First-principles data

yttrium zirconium nitride YZr2N3 (space group I4/mmm, tetragonal) / DFT-r2SCAN / density of states within about 0.2 eV of the Fermi level: 0.260 states/eV per atom / Drude plasma energy (mean over directions): 6.278 eV / Drude plasma energy (in the basal plane): 6.709 eV / Drude plasma energy (along c): 5.313 eV / resistivity times mean free path, ρλ (mean over directions): 11.37 10⁻¹⁶ Ω m² / resistivity times mean free path, ρλ (in the basal plane): 10.22 10⁻¹⁶ Ω m²
silver gallium diselenide (space group R-3m, rhombohedral) / DFT-r2SCAN / density of states within about 0.2 eV of the Fermi level: 0.228 states/eV per atom / mean Fermi velocity: 4.105 10⁵ m/s
ZnSn2 (space group Fm-3m) / optB88-vdW (remark: doubtful: the k-mesh, or the interpolation on it, may be too coarse) / density of states within about 0.2 eV of the Fermi level: 0.208 states/eV per atom / mean Fermi velocity: 6.181 10⁵ m/s
intermetallic BaMgAu (space group P4/nmm, tetragonal) / WC (remark: doubtful: it relaxed to a cell whose proportions differ from the given one's by over 8%) / density of states within about 0.2 eV of the Fermi level: 0.741 states/eV per atom
intermetallic LiCu3 (space group Pmm2, orthorhombic), in the unit cell of PdCu3 / HISS / density of states within about 0.2 eV of the Fermi level: 0.244 states/eV per atom
yttrium carbide Y3C (space group Immm, orthorhombic) / DFT (LDA) / density of states within about 0.2 eV of the Fermi level: 1.308 states/eV per atom / mean Fermi velocity: 2.241 10⁵ m/s
zirconium vanadium nitride ZrV2N (space group P4/nmm, tetragonal) / WC / density of states within about 0.2 eV of the Fermi level: 0.845 states/eV per atom
intermetallic RuAl5 (space group Pmmm, orthorhombic) / optPBE-vdW / density of states within about 0.2 eV of the Fermi level: 0.410 states/eV per atom
intermetallic IrIn2 (space group I4/mcm, tetragonal) / DFT-r2SCAN (remark: doubtful) / density of states within about 0.2 eV of the Fermi level: 0.520 states/eV per atom
intermetallic LaTi2Ir2 (space group I4/mmm, tetragonal) / DFT-PBEsol / density of states within about 0.2 eV of the Fermi level: 0.943 states/eV per atom / shear modulus (Hill average): 33.44 GPa / Young's modulus (Hill average): 93.26 GPa / elastic constant C11: 193.9 GPa / elastic constant C12: 126.4 GPa / elastic constant C13: 122.2 GPa
intermetallic HfFe5 (space group F-43m, cubic), +3.6% uniaxial deformation along [110] / DFT (LDA) / density of states within about 0.2 eV of the Fermi level: 0.964 states/eV per atom / spin polarisation near the Fermi level: -23.53 % / largest spin moment on one atom: 2.774 μB
HfPdCuIn (space group F-43m), +4.5% biaxial strain in the (110) plane, other dimensions held / DFT-PBEsol / density of states within about 0.2 eV of the Fermi level: 0.433 states/eV per atom / mean Fermi velocity: 4.962 10⁵ m/s / energy relative to the unstrained cell: 61.53 meV/atom / mean in-plane stress, positive in tension: 11.81 GPa
intermetallic La4Ag3Zn (space group P4/mmm, tetragonal), under 8 GPa / MS-PBEl / density of states within about 0.2 eV of the Fermi level: 0.957 states/eV per atom
palladium nickel silicide PdNi3Si2 (space group P4mm, tetragonal) / DFT-HSE06 / density of states within about 0.2 eV of the Fermi level: 0.111 states/eV per atom
intermetallic Ca2AgCd (space group P4/mmm, tetragonal), in the unit cell of Ca2AgIn / DFT-r2SCAN / density of states within about 0.2 eV of the Fermi level: 0.730 states/eV per atom / mean Fermi velocity: 5.711 10⁵ m/s / Drude plasma energy (mean over directions): 6.202 eV / Drude plasma energy (in the basal plane): 6.309 eV / Drude plasma energy (along c): 5.984 eV / resistivity times mean free path, ρλ (mean over directions): 10.17 10⁻¹⁶ Ω m²
MoVS3Te (space group P3m1, trigonal) / DFT (LDA) / density of states within about 0.2 eV of the Fermi level: 0.454 states/eV per atom / spin polarisation near the Fermi level: -35.05 % / largest spin moment on one atom: 0.533 μB
intermetallic Ag3Al (space group Imm2, orthorhombic) / DFT-r2SCAN / density of states within about 0.2 eV of the Fermi level: 0.259 states/eV per atom / mean Fermi velocity: 10.73 10⁵ m/s
intermetallic LiCaRuGa3 (space group R3m, rhombohedral), (0001) biaxial strain, ε = -1.5% / r²SCAN+SOC / density of states within about 0.2 eV of the Fermi level: 0.561 states/eV per atom / energy relative to the unstrained cell: 3.758 meV/atom / mean in-plane stress, positive in tension: -2.346 GPa
intermetallic ZrV2 (space group I4/mmm, tetragonal) / DFT (LDA) / density of states within about 0.2 eV of the Fermi level: 1.283 states/eV per atom / mean Fermi velocity: 2.694 10⁵ m/s
vanadium tungsten silicide V3WSi2 (space group Fmm2, orthorhombic), in the unit cell of Ta3WSi2 / DFT-PBEsol / density of states within about 0.2 eV of the Fermi level: 1.155 states/eV per atom / Drude plasma energy (mean over directions): 2.962 eV / resistivity times mean free path, ρλ (mean over directions): 12.55 10⁻¹⁶ Ω m²
intermetallic CdZrNi2 (space group P4/mmm, tetragonal) / DFT (LDA) / density of states within about 0.2 eV of the Fermi level: 0.696 states/eV per atom / mean Fermi velocity: 3.849 10⁵ m/s
intermetallic ScPd2CuGa2 (space group P-3m1, trigonal) / N12 / density of states within about 0.2 eV of the Fermi level: 0.462 states/eV per atom
intermetallic Ti2Al3 (space group C2/m, monoclinic) / DFT-r2SCAN / density of states within about 0.2 eV of the Fermi level: 0.748 states/eV per atom / Drude plasma energy (mean over directions): 2.941 eV / resistivity times mean free path, ρλ (mean over directions): 15.56 10⁻¹⁶ Ω m²
tantalum diantimonide (space group Immm, orthorhombic) / MVS / density of states within about 0.2 eV of the Fermi level: 0.671 states/eV per atom
silver antimonide Ag3Sb (space group Pmmn, orthorhombic) / DFT-r2SCAN / density of states within about 0.2 eV of the Fermi level: 0.188 states/eV per atom
AgInSe (space group Cmcm) / DFT-PBEsol / density of states within about 0.2 eV of the Fermi level: 0.306 states/eV per atom
intermetallic Ti5Sn (space group Cmmm, orthorhombic) / r²SCAN+SOC / density of states within about 0.2 eV of the Fermi level: 1.073 states/eV per atom
NiAs-type SnCu (space group P63/mmc) / DFT-HSE06 (remark: doubtful: the k-mesh, or the interpolation on it, may be too coarse) / density of states within about 0.2 eV of the Fermi level: 0.266 states/eV per atom / mean Fermi velocity: 13.38 10⁵ m/s
Pt3Au2Cu (space group P-3m1), -1.5% uniaxial strain along [1-100] / MN15-L / density of states within about 0.2 eV of the Fermi level: 0.449 states/eV per atom
tantalum titanium carbide Ta4Ti2C3 (space group P3m1, trigonal) / DFT-PBEsol / density of states within about 0.2 eV of the Fermi level: 0.755 states/eV per atom
hafnium niobium nitride HfNbN2 (space group P-3m1, trigonal) / DFT-HSE06 / density of states within about 0.2 eV of the Fermi level: 0.143 states/eV per atom
TaV2S5Se (space group P3m1) / DFT (LDA) (remark: doubtful: the cells may be in different spin or electronic states, so their differences needn't come from the stated change) / density of states within about 0.2 eV of the Fermi level: 0.925 states/eV per atom